Calculated properties

| crystal | system | method | remark | lower bound on log10(r_uptake on Mo(110) / r_uptake on SiO₂) at 150 °C | lower bound on log10(r_uptake on Mo(110) / r_uptake on SiO₂) at 250 °C | lower bound on log10(r_uptake on Mo(110) / r_uptake on SiO₂) at 350 °C | upper estimate of log10 of the uptake rate on Mo(110) relative to SiO₂ at 150 °C | upper estimate of log10 of the uptake rate on Mo(110) relative to SiO₂ at 250 °C | upper estimate of log10 of the uptake rate on Mo(110) relative to SiO₂ at 350 °C |
|---|---|---|---|---|---|---|---|---|---|
| bare Mo(110) vs. a-SiO₂ (4.1 OH/nm²) | initial uptake of tricarbonyl(cycloheptatriene)molybdenum after the inhibitor aniline (100 Pa; a full layer wherever it stays), precursor at 10 Pa | transition-state theory on optB88-vdW//r2SCAN+rVV10 (no better than guessing on published processes) | r2SCAN+rVV10 missed its lab check on sticking probabilities; first steps on ideal surfaces, not a film's selectivity; one patch of a glass that a learned potential made; the limits are for a further step that takes 1 s or no time; the slab has a lower form; this approach missed its lab check on selectivity; uptake on Mo(110) is rough; uptake on SiO2 may be too low | -22.9 | -17.3 | -15.4 | -19.2 | -13.7 | -10.3 |